PdAuZn (I4mm), +0.75% biaxial strain in the (001) plane; HSE12s; atomic volume: 15.5 Å³/atom
tetragonal CaAuGa$_{6}$ (P4/mmm); MACE-MPA-0 (machine-learned potential); atomic volume: 20.5 Å³/atom